DFT results

Task: estimate the r2SCAN meta-GGA result for a (101) slab of tetragonal Co2PtNi2Al5 [#123] (5.5 Å slab) (remark: doubtful).
Answer: work function 4.18 eV

Task: estimate the HSE06 hybrid DFT result for a (110) slab of cubic radium oxide [#225] (22.1 Å slab).
Answer: electron affinity 1.02 eV

Task: estimate the r2SCAN+SOC result for MgCu3Ga2 [P63/mmc].
Answer: density of states within about 0.4 eV of the Fermi level 0.272 states/eV per atom

Q: What does SevenNet-l3i5 (machine-learned potential) give for Sr incorporated on the W sublattice in chi-WCo3 (substitution level 1/6)?
A: The substitution energy is 3.72 eV.

Q: What does HSE06 hybrid DFT give for Bi incorporated on the Sb sublattice (site 2 of 3) in triclinic In2Al2PSb3 [#1] (substitution level 1/12) (remark: doubtful: it includes the strain energy of another functional's geometry)?
A: The substitution energy is 0.52 eV.

Q: What does r2SCAN meta-GGA give for a (110) slab of cubic TaMoNiAl [#216] (4.3 Å slab)?
A: The mean distance to the nearest neighbour is 2.477 Å, the distance between the film's outermost nuclei is 2.429 Å and the shortest distance between two atoms is 2.458 Å.

Task: estimate the PET-OMat-S (machine-learned potential) result for a neutral Mo monovacancy (site 3 of 5) in orthorhombic WMo11 [#71] (in the molybdenum-rich limit, using a cell of 24 atoms).
Answer: defect formation energy 3.01 eV

Q: What does DFT (PBEsol) give for a (001) slab of cristobalite-type germania [#92] (10.8 Å slab)?
A: The surface energy is 1.55 J/m2.